optB88-vdW predicts that a neutral Sc vacancy (V_Sc) (site 1 of 4) in scandium aluminum nitride Sc5Al3N8 [P4mm] (32-site supercell) has a theoretical ε(lowest unoccupied) − ε(highest occupied) of 0.000 eV.
r2SCAN gives a Sb substitutional on S (Sb_S) (site 5 of 5) in Cd4Zn2S5Te [P1] (1-in-10 replacement) a theoretical ε(lowest unoccupied) − ε(highest occupied) of 0.000 eV.
LDA predicts that a P substitutional on Te (P_Te) (site 3 of 4) in TaTe4I [P-1] (doped with 6.25% phosphorus) has a theoretical ε(lowest unoccupied) − ε(highest occupied) of 0.000 eV.
HSE06 predicts that a Ti substitutional on Sc (Ti_Sc) in scandium rhodium carbide ScRh3C [Pm-3m] (1-in-8 replacement) has a theoretical ε(lowest unoccupied) − ε(highest occupied) of 0.000 eV.